Relaxed structures from a DFT study of Al on C's site in SiC (P63mc)

They can include metastable forms and reference structures, such as a clean host or a free molecule. Learned potentials proposed many of the starting structures, and made any amorphous part.

A periodic cell (AlC79Si80, charge +5), relaxed in HSE06:
160
Lattice="-6.1558 10.6622 0 7.6948 -2.6655 -10.0772 -12.3116 -5.3311 0" pbc="T T T"
Si -7.687 -2.663 -10.074
Si -4.615 -2.662 -10.074
Si -1.546 -2.667 -10.076
Si -3.081 -0.006 -10.074
Al -1.893 6.014 -8.805
C -6.155 -5.339 -8.189
C -3.074 -5.326 -8.186
C -7.695 -2.666 -8.185
C -4.622 -2.671 -8.182
C -1.549 -2.669 -8.182
C 4.598 -2.713 -8.213
C 1.497 -2.647 -8.204
C -9.241 0.006 -8.196
C -6.153 0 -8.186
C -3.087 -0.008 -8.181
C -0.014 -0.008 -8.197
C 3.071 -0.005 -8.196
C -1.545 2.62 -8.203
C -10.764 2.669 -8.192
C -7.69 2.669 -8.196
C -4.589 2.674 -8.207
C 1.531 2.663 -8.195
C -0.049 5.338 -8.212
C -6.135 5.351 -8.208
Si -4.608 -6.212 -7.552
Si -3.09 -3.55 -7.551
Si -7.694 -0.891 -7.555
Si -4.623 -0.902 -7.55
Si -1.552 -0.896 -7.553
Si -9.221 1.778 -7.55
Si -6.175 1.763 -7.556
Si 3.085 1.782 -7.556
Si -7.715 4.433 -7.556
Si -6.156 -3.547 -7.55
Si -0.032 -3.543 -7.541
Si 1.518 -0.845 -7.547
Si 4.615 -0.836 -7.547
Si -3.085 1.743 -7.54
Si 0.028 1.737 -7.546
Si -4.807 4.333 -7.483
Si 1.587 4.416 -7.542
Si 0.073 7.149 -7.49
Si -1.334 4.205 -7.372
Si -3.182 7.402 -7.374
C -7.702 -6.23 -5.674
C -9.243 -3.559 -5.67
C -10.779 -0.886 -5.668
C -7.701 -0.888 -5.668
C -1.541 -0.889 -5.659
C 1.534 -0.89 -5.661
C -9.231 1.779 -5.663
C -6.151 1.785 -5.673
C -3.077 1.775 -5.655
C -0.003 1.775 -5.661
C -10.772 4.438 -5.665
C -7.685 4.443 -5.673
C -4.61 4.446 -5.67
C -6.157 7.11 -5.656
C -6.16 -3.556 -5.644
C -3.086 -3.553 -5.64
C -4.621 -0.896 -5.64
C -12.31 1.777 -5.641
C -1.526 4.429 -5.601
C -3.084 7.124 -5.603
Si -6.157 -5.34 -5.054
Si -7.712 -2.665 -5.056
Si -6.167 0.008 -5.061
Si -9.228 5.32 -5.059
Si -4.627 -2.671 -5.042
Si -1.543 -2.662 -5.049
Si -12.282 0.009 -4.995
Si -9.229 0.006 -5.036
Si -3.078 -0.006 -5.049
Si -0.005 -0.002 -5.034
Si 3.071 0.004 -5.034
Si -4.615 2.646 -5.03
Si -1.539 2.623 -4.992
Si -13.829 2.682 -4.998
Si -10.753 2.672 -5.021
Si -7.693 2.666 -5.04
Si 1.538 2.661 -5.032
Si -6.171 5.343 -5.03
Si -3.083 5.327 -5.017
Si -4.653 8.018 -4.993
C -9.235 -5.333 -3.152
C -10.78 -2.665 -3.15
C -7.725 -2.672 -3.172
C -9.24 0 -3.151
C -6.168 0.029 -3.176
C -7.692 2.667 -3.154
C -4.616 2.674 -3.155
C -12.332 5.307 -3.172
C -9.214 5.307 -3.175
C -6.147 5.328 -3.155
C -3.078 5.33 -3.152
C -12.31 0.001 -3.133
C -3.076 0.016 -3.146
C 0.003 0.002 -3.148
C -13.851 2.661 -3.136
C -10.772 2.662 -3.143
C -1.539 2.666 -3.131
C -7.679 7.991 -3.147
C -4.615 7.998 -3.132
C -4.629 -2.672 -3.016
Si -6.265 -1.714 -2.595
Si -3.017 -1.742 -2.609
Si -10.772 6.095 -2.594
Si -10.768 -4.437 -2.518
Si -7.704 -4.446 -2.532
Si -12.307 -1.775 -2.508
Si -9.255 -1.772 -2.521
Si -13.849 0.886 -2.506
Si -10.77 0.889 -2.506
Si -7.713 0.9 -2.525
Si -4.632 0.905 -2.545
Si -1.519 0.9 -2.525
Si -12.312 3.536 -2.511
Si -9.229 3.533 -2.521
Si -15.384 3.559 -2.51
Si -6.159 3.552 -2.524
Si -3.079 3.556 -2.512
Si -7.686 6.199 -2.544
Si -4.614 6.218 -2.512
Si -6.136 8.897 -2.526
Si -10.847 7.954 -0.866
C -6.201 -1.745 -0.674
C -10.768 6.165 -0.674
C -10.77 -4.44 -0.623
C -12.307 -1.772 -0.619
C -9.235 -1.777 -0.625
C -13.85 0.888 -0.619
C -10.772 0.89 -0.616
C -7.699 0.889 -0.627
C -4.634 0.907 -0.645
C -1.517 0.904 -0.628
C -15.381 3.556 -0.621
C -12.31 3.553 -0.62
C -9.235 3.551 -0.624
C -6.16 3.552 -0.629
C -3.078 3.557 -0.622
C -13.847 6.222 -0.635
C -7.687 6.196 -0.644
C -4.613 6.218 -0.622
C -9.22 8.893 -0.628
C -6.132 8.896 -0.63
Si -3.076 0.123 -0.093
Si -7.586 7.937 -0.092
Si -12.295 -5.322 -0.001
Si -10.773 -2.662 -0.001
Si -7.713 -2.675 -0.025
Si -13.842 -2.638 -0.002
Si -6.166 0.022 -0.025
Si -16.902 2.66 -0.005
Si -13.847 2.661 0
Si -7.698 2.663 -0.01
Si -4.621 2.691 -0.01
Si -15.391 5.33 -0.008
Si -12.329 5.321 -0.023
Si -9.22 5.312 -0.024
Si -6.136 5.315 -0.009

A periodic cell (AlC79Si80, charge +5), relaxed in HSE06:
160
Lattice="-6.1558 10.6622 0 7.6948 -2.6655 -10.0772 -12.3116 -5.3311 0" pbc="T T T"
Si 3.078 0.019 -10.061
Si -4.641 2.661 -10.068
Si -1.513 2.661 -10.065
Si 1.549 2.663 -10.072
Si -3.077 5.324 -10.056
Si 1.542 7.989 -10.074
Si -0.04 -5.357 -10.032
Si 1.537 -2.638 -10.039
Si 4.623 -2.64 -10.037
Si 0.042 5.307 -10.028
C -6.166 -5.36 -8.21
C -3.073 -5.359 -8.21
C -7.727 -2.661 -8.212
C -1.507 -2.662 -8.215
C 1.547 -2.663 -8.176
C 4.618 -2.669 -8.175
C -9.242 0.001 -8.193
C -6.169 0.009 -8.189
C -3.064 0.011 -8.191
C 0.006 0.001 -8.197
C 3.077 0 -8.183
C -10.776 2.663 -8.191
C -7.701 2.662 -8.192
C -4.616 2.671 -8.19
C -1.537 2.672 -8.191
C 1.532 2.666 -8.188
C -6.16 5.326 -8.168
C -3.077 5.329 -8.191
C 0.005 5.329 -8.168
C -4.617 -2.678 -8.057
Si -4.617 -0.816 -7.652
Si -4.62 -6.232 -7.568
Si -6.266 -3.615 -7.633
Si -2.972 -3.615 -7.633
Si 0.021 -3.558 -7.553
Si -7.721 -0.89 -7.584
Si -1.514 -0.889 -7.586
Si 1.543 -0.884 -7.551
Si -9.24 1.774 -7.561
Si -6.164 1.799 -7.578
Si -3.071 1.802 -7.576
Si 0.002 1.778 -7.561
Si 3.054 1.773 -7.558
Si -7.693 4.426 -7.554
Si 4.604 -0.9 -7.55
Si -4.614 4.445 -7.549
Si -1.534 4.446 -7.549
Si 1.539 4.437 -7.548
Si -3.073 7.106 -7.547
Si 0.004 7.107 -7.546
Si -4.619 -2.749 -5.903
C -7.694 -6.221 -5.658
C -9.24 -3.554 -5.662
C -6.207 -3.577 -5.712
C -3.029 -3.576 -5.712
C -10.78 -0.891 -5.658
C -7.722 -0.892 -5.682
C -4.617 -0.871 -5.669
C -1.513 -0.894 -5.686
C 1.547 -0.89 -5.663
C -12.311 1.778 -5.657
C -9.237 1.779 -5.664
C -6.159 1.804 -5.676
C -3.075 1.803 -5.676
C -0.003 1.776 -5.667
C -10.774 4.445 -5.67
C -7.698 4.447 -5.662
C -4.615 4.446 -5.659
C -1.54 4.448 -5.661
C -6.151 7.109 -5.663
C -3.075 7.105 -5.661
Si -6.156 -5.351 -5.06
Si -7.721 -2.661 -5.063
Si -1.514 -2.661 -5.062
Si -6.263 0.064 -5.136
Si -2.971 0.064 -5.136
Si -9.239 5.315 -5.06
Si -9.266 0.008 -5.046
Si 0.029 0.006 -5.049
Si 3.08 -0.002 -5.04
Si -10.778 2.661 -5.044
Si -7.714 2.68 -5.05
Si -4.616 2.683 -5.043
Si -1.521 2.685 -5.045
Si 1.531 2.667 -5.043
Si -6.154 5.332 -5.04
Si -3.074 5.335 -5.034
Si -0.004 5.334 -5.038
Si -4.605 7.997 -5.043
Si -1.538 7.991 -5.039
Al -4.617 -1.298 -3.766
C -9.239 -5.338 -3.151
C -10.794 -2.675 -3.151
C -7.738 -2.692 -3.166
C -6.126 -0.037 -3.176
C -3.11 -0.042 -3.177
C -0.005 -0.011 -3.159
C -7.684 2.666 -3.16
C -4.616 2.671 -3.157
C -1.55 2.659 -3.154
C -6.151 5.326 -3.154
C -12.319 5.359 -3.166
C -9.225 5.355 -3.166
C -7.655 7.969 -3.166
C -4.601 7.987 -3.157
C -12.314 -0.003 -3.145
C -9.235 -0.004 -3.15
C -13.849 2.666 -3.147
C -10.771 2.668 -3.147
C -3.073 5.332 -3.145
Si -7.724 -4.463 -2.501
Si -10.772 -4.448 -2.519
Si -12.319 -1.772 -2.513
Si -9.295 -1.775 -2.513
Si -13.847 0.886 -2.513
Si -10.787 0.887 -2.513
Si -7.739 0.913 -2.511
Si -1.491 0.911 -2.51
Si -4.615 0.971 -2.453
Si -15.385 3.549 -2.517
Si -12.316 3.53 -2.514
Si -9.233 3.531 -2.513
Si -6.153 3.565 -2.512
Si -3.075 3.567 -2.515
Si -7.666 6.2 -2.5
Si -4.61 6.216 -2.519
Si -6.094 8.886 -2.511
Si -10.774 6 -2.441
Si -6.466 -1.721 -2.337
Si -2.762 -1.718 -2.334
C -10.78 -4.452 -0.632
C -12.316 -1.778 -0.607
C -9.238 -1.783 -0.627
C -6.176 -1.775 -0.565
C -13.845 0.885 -0.603
C -10.775 0.886 -0.604
C -7.684 0.888 -0.638
C -4.615 0.889 -0.604
C -1.545 0.877 -0.637
C -15.392 3.551 -0.625
C -12.311 3.559 -0.625
C -9.229 3.558 -0.628
C -6.152 3.555 -0.626
C -3.081 3.552 -0.628
C -13.859 6.218 -0.618
C -10.773 6.224 -0.628
C -7.689 6.22 -0.619
C -4.621 6.221 -0.631
C -9.215 8.886 -0.565
C -6.155 8.881 -0.625
Si -10.778 -2.685 -0.015
Si -12.314 -0.006 -0.004
Si -9.225 -0.003 -0.018
Si -13.859 2.67 -0.016
Si -10.768 2.673 -0.014
Si -7.684 2.674 -0.002
Si -1.549 2.659 -0.016
Si -15.404 5.321 -0.001
Si -3.092 5.332 -0.021
Si -4.614 7.991 -0.001

A periodic cell (AlC79Si80, charge +3, net moment 2 μB), relaxed in HSE06:
160
Lattice="-6.1558 10.6622 0 7.6948 -2.6655 -10.0772 -12.3116 -5.3311 0" pbc="T T T"
Si -4.615 -7.993 -10.076
Si -0.012 -5.333 -10.067
Si 1.542 -2.642 -10.066
Si 4.618 -2.644 -10.066
Si 0.007 0.012 -10.074
Si 3.074 0.01 -10.076
Si -4.631 2.667 -10.067
Si -1.523 2.668 -10.066
Si 1.54 2.672 -10.076
Si 0.018 5.331 -10.063
C -6.166 -5.354 -8.197
C -3.072 -5.352 -8.198
C -7.727 -2.651 -8.198
C -1.509 -2.651 -8.199
C 1.546 -2.657 -8.187
C 4.617 -2.665 -8.186
C -9.237 0.007 -8.187
C -6.178 0.026 -8.198
C -3.057 0.03 -8.198
C 0.002 0.01 -8.187
C 3.074 0.006 -8.187
C -10.773 2.67 -8.188
C -7.699 2.67 -8.19
C -4.618 2.674 -8.186
C -1.535 2.679 -8.186
C 1.531 2.675 -8.188
C -6.154 5.337 -8.186
C -3.076 5.337 -8.207
C 0.003 5.34 -8.184
C -4.618 -2.658 -8.059
Si -4.619 -6.232 -7.556
Si -6.286 -3.621 -7.625
Si -2.952 -3.619 -7.626
Si 0.028 -3.553 -7.555
Si -7.713 -0.874 -7.556
Si -1.523 -0.871 -7.557
Si 1.539 -0.881 -7.553
Si 4.595 -0.902 -7.553
Si -4.617 -0.736 -7.625
Si -9.237 1.782 -7.554
Si -6.163 1.807 -7.555
Si -3.069 1.813 -7.554
Si -0.001 1.788 -7.552
Si 3.046 1.777 -7.554
Si -7.678 4.432 -7.555
Si 1.536 4.449 -7.551
Si -4.61 4.453 -7.558
Si -1.537 4.456 -7.558
Si -3.075 7.109 -7.559
Si 0.001 7.112 -7.553
Si -4.62 -2.66 -6.123
C -7.697 -6.215 -5.661
C -9.237 -3.548 -5.661
C -6.161 -3.55 -5.656
C -3.076 -3.548 -5.656
C -10.776 -0.881 -5.657
C -7.7 -0.879 -5.662
C -4.617 -0.878 -5.656
C -1.535 -0.879 -5.666
C 1.54 -0.882 -5.662
C -12.313 1.783 -5.659
C -9.234 1.784 -5.66
C -6.154 1.785 -5.665
C -3.078 1.787 -5.663
C -0.002 1.785 -5.66
C -10.773 4.444 -5.663
C -7.693 4.451 -5.666
C -4.615 4.451 -5.665
C -1.541 4.452 -5.664
C -6.155 7.114 -5.666
C -3.078 7.111 -5.667
Si -6.157 -5.361 -5.038
Si -9.237 -5.326 -5.035
Si -7.727 -2.641 -5.038
Si -1.507 -2.639 -5.039
Si -9.249 0.013 -5.034
Si -6.187 0.023 -5.039
Si -3.045 0.025 -5.039
Si 0.012 0.014 -5.037
Si -10.775 2.658 -5.034
Si -7.697 2.672 -5.039
Si -4.616 2.678 -5.036
Si -1.534 2.682 -5.037
Si 1.53 2.676 -5.035
Si -9.236 5.304 -5.039
Si -6.15 5.337 -5.037
Si -3.077 5.338 -5.036
Si -0.004 5.338 -5.037
Si -4.609 8.004 -5.04
Si -1.542 7.993 -5.037
Al -4.61 -2.655 -3.79
C -7.75 -2.668 -3.153
C -6.172 0.053 -3.155
C -3.057 0.059 -3.155
C -7.689 2.676 -3.154
C -4.617 2.676 -3.15
C -12.347 5.295 -3.154
C -9.201 5.302 -3.155
C -6.151 5.338 -3.151
C -7.639 7.996 -3.155
C -4.599 8 -3.154
C -9.237 -5.327 -3.149
C -10.794 -2.658 -3.143
C -12.314 0.01 -3.141
C -9.24 0.01 -3.14
C 0.004 0.009 -3.15
C -13.859 2.653 -3.146
C -10.772 2.668 -3.141
C -1.536 2.692 -3.146
C -3.079 5.336 -3.144
Si -10.773 -4.436 -2.519
Si -7.714 -4.447 -2.507
Si -12.319 -1.758 -2.514
Si -9.279 -1.765 -2.513
Si -6.351 -1.661 -2.459
Si -2.875 -1.654 -2.456
Si -13.856 0.884 -2.515
Si -10.783 0.892 -2.513
Si -7.716 0.924 -2.514
Si -4.615 0.917 -2.507
Si -1.509 0.931 -2.515
Si -12.33 3.519 -2.514
Si -9.22 3.53 -2.514
Si -15.386 3.557 -2.52
Si -6.152 3.565 -2.516
Si -3.082 3.565 -2.519
Si -10.775 6.003 -2.459
Si -7.675 6.218 -2.507
Si -4.614 6.227 -2.52
Si -6.108 8.898 -2.513
C -10.774 -4.44 -0.626
C -12.314 -1.765 -0.598
C -9.237 -1.771 -0.622
C -6.166 -1.764 -0.616
C -13.851 0.892 -0.598
C -10.777 0.894 -0.598
C -7.692 0.901 -0.625
C -4.616 0.896 -0.621
C -1.536 0.895 -0.626
C -15.393 3.561 -0.626
C -12.314 3.558 -0.623
C -9.228 3.561 -0.625
C -6.156 3.563 -0.623
C -3.081 3.56 -0.623
C -13.852 6.226 -0.62
C -10.773 6.214 -0.616
C -7.694 6.228 -0.622
C -4.621 6.23 -0.626
C -9.221 8.898 -0.615
C -6.151 8.892 -0.624
Si -10.771 -2.672 -0.015
Si -12.315 0.007 -0.013
Si -9.221 0.007 -0.014
Si -16.928 2.671 0.001
Si -13.862 2.681 -0.015
Si -10.766 2.684 -0.014
Si -1.55 2.665 -0.015
Si -15.394 5.335 -0.002
Si -3.096 5.336 -0.017
Si -10.771 8.004 -0.018

A periodic cell (AlC79Si80, charge +2, net moment 1 μB), relaxed in HSE06:
160
Lattice="-6.1558 10.6622 0 7.6948 -2.6655 -10.0772 -12.3116 -5.3311 0" pbc="T T T"
Si -0.01 -5.339 -10.072
Si -4.629 2.662 -10.073
Si 0.018 5.335 -10.073
C -6.168 -5.364 -8.207
C -3.073 -5.356 -8.199
C -7.732 -2.66 -8.209
C -1.512 -2.659 -8.2
C 1.546 -2.666 -8.195
C 4.619 -2.672 -8.192
C -9.235 -0.001 -8.189
C -6.174 0.014 -8.196
C -3.059 0.02 -8.197
C 0 0.002 -8.191
C 3.073 -0.003 -8.193
C -10.771 2.664 -8.19
C -7.698 2.662 -8.192
C -4.619 2.665 -8.19
C -1.537 2.673 -8.194
C 1.529 2.668 -8.194
C -6.156 5.328 -8.189
C -3.076 5.329 -8.216
C 0.007 5.333 -8.188
C -4.622 -2.669 -8.049
Si -4.621 -6.236 -7.559
Si -6.291 -3.631 -7.626
Si -2.962 -3.62 -7.615
Si 0.027 -3.561 -7.559
Si -7.712 -0.885 -7.557
Si -1.525 -0.88 -7.555
Si 1.537 -0.892 -7.559
Si 4.595 -0.911 -7.559
Si -4.615 -0.758 -7.612
Si -9.236 1.774 -7.556
Si -6.163 1.796 -7.556
Si -3.07 1.804 -7.557
Si -0.004 1.781 -7.558
Si 3.044 1.769 -7.56
Si -7.681 4.426 -7.556
Si -4.609 4.446 -7.565
Si 1.536 4.442 -7.555
Si -1.536 4.451 -7.566
Si -3.073 7.1 -7.568
Si 0.001 7.105 -7.558
Si -4.639 -2.682 -6.063
C -7.703 -6.228 -5.667
C -9.247 -3.558 -5.668
C -6.195 -3.576 -5.695
C -3.069 -3.558 -5.659
C -10.775 -0.889 -5.66
C -7.701 -0.891 -5.663
C -4.616 -0.885 -5.651
C -1.535 -0.887 -5.664
C 1.538 -0.892 -5.668
C -12.311 1.776 -5.663
C -9.234 1.776 -5.662
C -6.155 1.774 -5.666
C -3.077 1.781 -5.668
C -0.005 1.778 -5.666
C -10.777 4.439 -5.665
C -7.695 4.443 -5.666
C -4.616 4.441 -5.67
C -1.54 4.447 -5.67
C -6.151 7.106 -5.671
C -3.077 7.101 -5.674
Si -6.166 -5.367 -5.042
Si -7.733 -2.658 -5.039
Si -1.502 -2.647 -5.025
Si -9.247 0.003 -5.035
Si -6.185 0.008 -5.033
Si -3.042 0.02 -5.024
Si 0.012 0.006 -5.037
Si 3.071 -0.005 -5.04
Si -10.775 2.654 -5.036
Si -7.697 2.664 -5.039
Si -4.616 2.668 -5.039
Si -1.535 2.677 -5.038
Si 1.525 2.668 -5.037
Si -9.239 5.303 -5.037
Si -6.151 5.33 -5.04
Si -3.077 5.329 -5.041
Si -0.003 5.332 -5.04
Si -4.605 7.995 -5.043
Si -1.543 7.983 -5.041
Al -4.54 -2.6 -3.676
C -9.241 -5.339 -3.154
C -7.792 -2.681 -3.158
C -6.17 0.031 -3.154
C 0.014 0.007 -3.152
C -3.019 0.097 -3.151
C -7.692 2.669 -3.155
C -4.62 2.666 -3.154
C -12.367 5.266 -3.159
C -9.212 5.31 -3.156
C -6.151 5.329 -3.155
C -7.571 7.998 -3.151
C -4.575 7.993 -3.158
C -10.806 -2.662 -3.146
C -12.31 0.01 -3.144
C -9.241 0.003 -3.142
C -13.855 2.637 -3.149
C -10.77 2.664 -3.144
C -1.527 2.703 -3.148
C -3.08 5.325 -3.149
Si -7.722 -4.457 -2.517
Si -10.772 -4.44 -2.523
Si -12.319 -1.755 -2.516
Si -9.29 -1.776 -2.519
Si -6.358 -1.722 -2.485
Si -2.855 -1.659 -2.497
Si -13.856 0.874 -2.518
Si -10.779 0.89 -2.515
Si -7.709 0.909 -2.517
Si -4.603 0.897 -2.515
Si -1.499 0.941 -2.521
Si -15.375 3.547 -2.524
Si -12.333 3.509 -2.52
Si -9.222 3.536 -2.518
Si -6.152 3.556 -2.522
Si -3.082 3.554 -2.525
Si -10.816 6.02 -2.482
Si -7.674 6.229 -2.516
Si -4.613 6.221 -2.527
Si -6.084 8.891 -2.518
C -10.77 -4.444 -0.628
C -12.313 -1.769 -0.599
C -9.24 -1.777 -0.625
C -6.171 -1.777 -0.623
C -13.851 0.883 -0.6
C -10.778 0.888 -0.598
C -7.693 0.893 -0.628
C -4.613 0.885 -0.626
C -1.528 0.892 -0.63
C -12.314 3.55 -0.625
C -15.388 3.553 -0.628
C -9.229 3.556 -0.628
C -6.156 3.555 -0.627
C -3.082 3.551 -0.628
C -13.854 6.217 -0.626
C -10.779 6.208 -0.625
C -7.694 6.225 -0.627
C -4.622 6.223 -0.633
C -9.207 8.897 -0.617
C -6.14 8.889 -0.625
Si -10.77 -2.676 -0.015
Si -12.315 0 -0.003
Si -9.222 0 -0.015
Si -6.152 0.007 -0.002
Si -3.067 0.007 0
Si -16.926 2.665 -0.002
Si -13.859 2.672 -0.014
Si -10.767 2.678 -0.014
Si -7.69 2.67 -0.001
Si -4.621 2.663 -0.006
Si -1.548 2.656 -0.018
Si -18.462 5.33 -0.003
Si -15.392 5.328 -0.005
Si -9.223 5.333 -0.001
Si -6.158 5.332 -0.006
Si -3.099 5.328 -0.022
Si -10.762 8.003 -0.037

A periodic cell (AlC79Si80, charge +1, net moment 2 μB), relaxed in HSE06:
160
Lattice="-6.1558 10.6622 0 7.6948 -2.6655 -10.0772 -12.3116 -5.3311 0" pbc="T T T"
Si -0.024 -5.34 -10.057
Si 1.539 -2.646 -10.063
Si 4.635 -2.645 -10.058
Si -4.636 2.649 -10.057
Si -1.521 2.657 -10.062
Si 0.03 5.336 -10.055
C -6.16 -5.345 -8.215
C -3.078 -5.344 -8.211
C -7.712 -2.661 -8.218
C -4.618 -2.665 -8.183
C -1.524 -2.659 -8.214
C 1.543 -2.66 -8.186
C 4.62 -2.658 -8.18
C -9.232 -0.001 -8.195
C -6.167 0.006 -8.211
C -3.065 0.011 -8.213
C 0.003 0.002 -8.196
C 3.077 0 -8.198
C -10.771 2.665 -8.197
C -7.698 2.663 -8.196
C -4.624 2.661 -8.182
C -1.533 2.667 -8.186
C 1.537 2.667 -8.197
C -6.163 5.327 -8.182
C -3.077 5.33 -8.209
C 0.013 5.33 -8.178
Si -4.62 -6.223 -7.574
Si -6.2 -3.577 -7.63
Si -3.04 -3.574 -7.623
Si 0.008 -3.554 -7.564
Si -7.699 -0.89 -7.573
Si -1.533 -0.885 -7.571
Si 1.541 -0.885 -7.559
Si 4.61 -0.889 -7.562
Si -4.615 -0.845 -7.623
Si -9.235 1.775 -7.565
Si -6.163 1.778 -7.562
Si -3.074 1.784 -7.563
Si 0.003 1.778 -7.56
Si 3.068 1.775 -7.57
Si -7.697 4.435 -7.562
Si -4.616 4.443 -7.564
Si -1.535 4.447 -7.565
Si 1.544 4.44 -7.557
Si -3.074 7.106 -7.567
Si 0.004 7.11 -7.56
C -7.703 -6.226 -5.671
C -9.246 -3.557 -5.676
C -6.213 -3.586 -5.738
C -3.034 -3.576 -5.723
C -10.771 -0.89 -5.665
C -7.697 -0.892 -5.674
C -1.536 -0.887 -5.674
C 1.539 -0.888 -5.669
C -4.614 -0.839 -5.723
C -12.309 1.779 -5.668
C -9.234 1.776 -5.67
C -6.16 1.776 -5.67
C -3.075 1.784 -5.673
C -0.003 1.777 -5.67
C -10.776 4.443 -5.675
C -7.697 4.44 -5.67
C -4.618 4.441 -5.671
C -1.539 4.448 -5.674
C -6.148 7.108 -5.674
C -3.077 7.101 -5.677
Si -4.632 -2.674 -5.515
Si -6.167 -5.353 -5.058
Si -7.722 -2.664 -5.059
Si -6.17 0.004 -5.056
Si -7.696 2.665 -5.05
Si -9.236 5.318 -5.056
Si -1.542 7.986 -5.051
Si -1.514 -2.655 -5.045
Si -9.238 0.001 -5.047
Si -3.057 0.016 -5.046
Si 0.006 0.004 -5.045
Si 3.075 -0.001 -5.046
Si -10.773 2.662 -5.048
Si -4.618 2.665 -5.047
Si -1.536 2.676 -5.048
Si 1.529 2.666 -5.047
Si -6.155 5.332 -5.047
Si -3.079 5.328 -5.048
Si 0 5.333 -5.048
Si -4.606 7.996 -5.05
C -9.239 -5.337 -3.158
C -10.809 -2.665 -3.159
C -7.798 -2.682 -3.166
Al -4.567 -2.635 -3.238
C -12.309 0.01 -3.159
C -9.237 0.002 -3.156
C -6.171 0.033 -3.163
C 0.012 0.007 -3.158
C -3.018 0.1 -3.161
C -13.86 2.633 -3.163
C -10.769 2.666 -3.157
C -7.689 2.669 -3.164
C -4.621 2.663 -3.158
C -1.529 2.705 -3.162
C -12.374 5.252 -3.165
C -9.21 5.304 -3.163
C -6.155 5.331 -3.159
C -3.084 5.322 -3.161
C -7.575 7.999 -3.16
C -4.574 7.993 -3.165
Si -7.718 -4.457 -2.516
Si -10.772 -4.44 -2.529
Si -12.321 -1.756 -2.529
Si -9.3 -1.778 -2.528
Si -13.86 0.872 -2.531
Si -10.776 0.891 -2.529
Si -7.71 0.916 -2.526
Si -4.602 0.894 -2.515
Si -1.5 0.948 -2.53
Si -15.374 3.547 -2.531
Si -12.341 3.496 -2.529
Si -9.216 3.53 -2.526
Si -6.151 3.557 -2.527
Si -3.082 3.554 -2.532
Si -7.68 6.231 -2.515
Si -4.613 6.221 -2.533
Si -6.082 8.889 -2.527
Si -6.446 -1.666 -2.426
Si -2.792 -1.615 -2.434
Si -10.819 5.912 -2.425
C -10.769 -4.443 -0.637
C -12.313 -1.771 -0.633
C -9.242 -1.777 -0.634
C -6.189 -1.764 -0.584
C -13.854 0.884 -0.634
C -10.772 0.891 -0.633
C -7.691 0.895 -0.636
C -4.611 0.883 -0.624
C -1.527 0.897 -0.636
C -12.315 3.546 -0.635
C -15.386 3.555 -0.637
C -9.226 3.555 -0.636
C -6.154 3.556 -0.633
C -3.08 3.552 -0.637
C -13.851 6.219 -0.624
C -10.778 6.184 -0.584
C -7.696 6.228 -0.624
C -4.62 6.223 -0.64
C -9.184 8.912 -0.567
C -6.138 8.888 -0.631
Si -12.305 -5.329 -0.009
Si -10.779 -2.671 -0.019
Si -12.313 0.002 -0.017
Si -9.229 0.004 -0.02
Si -16.921 2.665 -0.007
Si -13.858 2.662 -0.019
Si -10.766 2.669 -0.02
Si -7.688 2.67 -0.005
Si -4.616 2.667 -0.009
Si -1.539 2.666 -0.021
Si -15.393 5.327 -0.008
Si -6.154 5.333 -0.009
Si -3.088 5.331 -0.025
Si -10.76 8.004 -0.025
